According to HSE06 hybrid DFT, cubic PdTl2Br6 (space group Fm-3m) (remark: without LO-TO splitting) has a maximum zone-center phonon frequency (no LO-TO splitting) of 266 cm⁻¹.